Simulation summary

| compound | case | theory | shortest bond from adsorbate N to surface In [Å] | largest change in C-N bond length on adsorption [Å] | largest change in N-H bond length on adsorption [Å] |
|---|---|---|---|---|---|
| aniline adsorbed on clean InAs(110) | undissociated, 0.64 molecules/nm² | r²SCAN+rVV10 | 2.49 | 0.035 | 0.015 |